{"compound": "ordered In1.5Al0.5NP", "space_group": "#38", "system": "neutral Al vacancy, 32-atom cell, chemical potentials of the pure elements", "method": "SevenNet-l3i5 (machine-learned potential)", "formation energy [eV]": 3.53}
{"compound": "ordered Hf1.5Zr0.5BiP", "space_group": "#156", "system": "substitutional Ta on the Zr site, 1 of 4 replaced", "method": "GGA-PBEsol", "substitution energy [eV]": 1.64}